DFT results

an adlayer of NH3 on Ir(111), 1.03 nm² cell / rev-vdW-DF2 (remark: at best metastable in rev-vdW-DF2) / work function at a coverage of 6.8 per nm²: 2.40 eV / average Bader charge per adsorbate at a coverage of 6.8 nm⁻²: 0.04 e
bare W(110), reaction MoO2Cl2 → MoO2Cl2* (between the inhibitors) at a full inhibitor layer of pyridine (bound by pyridine → C5H4N* + ½ H2; 4.7 per nm²), 1.48 nm² cell / rev-vdW-DF2//r2SCAN+rVV10 (remark: not checked against measurements; the inhibitors move aside, over an unknown barrier; the top may be a constrained point on the way into the layer) / transition-state level, with the zero of energy at the separated reactants: -0.26 eV
the reaction Al(CH3)3Br* + TiBr3* → Al(CH3)2Br* + Ti(CH3)Br3* on Al-terminated γ-TiAl(110) / r2SCAN+rVV10//rev-vdW-DF2 (remark: this method puts whole depositions too far uphill; the energy of spin polarization is rev-vdW-DF2's; the slab's lower magnetic state isn't used) / reaction energy with each species adsorbed separately: -1.00 eV
amorphous InGaZnO_x (In/Ga/Zn molar ratio 1/2/1), H atom (of a hydroxyl; nearest O at 0.966 and 2.55 Å; its O has Zn at 1.99 Å (which has 4 O), Zn at 2.02 Å (4 O), Zn at 2.14 Å (4 O)) at interstitial H (charge -1; as a hydroxyl; nearest metals Zn at 2.5 Å, Zn at 2.5 Å, Zn at 2.5 Å, Ga at 3.2 Å and Ga at 3.2 Å) / r²SCAN (remark: such values missed their lab check, which had only other elements; a learned potential made the glass; metals trap two of the electrons, and in HSE06 such forms are almost never as stable as charge +1; includes a lasting rearrangement of the glass) / quadrupolar coupling C_Q(²H): 0.301 MHz / electric field gradient asymmetry parameter: 0.02
gaseous RhOCl⁺, doublet, cation of: chlorooxorhodium / ωB97X-D3(BJ) (remark: a ground state's spin is unsure) / vibrational zero-point energy: 0.097 eV
Mo solute at the Rh Σ5(210)[001] STGB (fcc), sitting substitutionally on Rh positions, solute excess counted as 3.1 solute atoms per nm² / r²SCAN / minimum Mo-Rh distance: 2.34 Å / net atomic charge of the Mo solute from Bader analysis: 1.06 e / grain boundary expansion relative to the clean boundary, measured along the boundary normal: 0.01 Å
ferroelectric orthorhombic (Pca2_1) Hf0.5Zr0.5O2(001) sandwiched between short-circuited Ni(001) electrodes, 8 cation planes in the ordered alloy film, lattice mismatch taken up by straining the fcc nickel, sharp-interface monodomain model, polarization relative to the cubic fluorite parent / PBEsol on r2SCAN+rVV10 geometries (remark: not checked against measurements) / out-of-plane internal field E_int in the film (positive if parallel to the polarization): 0.9 MV/cm
intermetallic Zr4Al3 [P6/mmm], r2SCAN lattice parameters and atomic positions / r2SCAN + spin-orbit coupling / ⟨vF⟩: 5.42 ×10⁵ m/s
α-aluminum trifluoride [R-3c], Ti interstitial / HSE06 (remark: a lower state may be missing; this method missed its lab check on levels) / free-to-bound emission linewidth at 300 K (electron capture in charge state +3): 0.85 eV
the gas-phase reaction AlMe2(CH2tBu) → AlMe2 + CH2tBu / PBE0-D3(BJ) / Al-C bond distance to the departing ligand in the reactant complex: 1.968 Å / sum of Wiberg-Mayer bond orders to the leaving ligand: 0.82 / relaxed stretching force constant of the bond being broken: 214 N/m / Bader fragment charge of the leaving ligand before dissociation: -0.76 e / electronic dissociation energy to frozen fragments: 366 kJ/mol
e + GeCl(OH)3 → Cl + Ge(OH)3+ + 2e (dissociative ionization, gas phase) / PBE0-D3(BJ)//ωB97X-D3(BJ) (remark: not checked against measurements) / thermodynamic threshold (T = 0 K): 11.77 eV
the gas-phase dissociative electron attachment e⁻ + TaCl2(OMe) → TaCl(OMe)⁻ + Cl / B2GP-PLYP-D3(BJ)//ωB97X-D3(BJ) (remark: not checked against measurements; a ground state's spin is unsure) / thermodynamic threshold (T = 0 K): 3.90 eV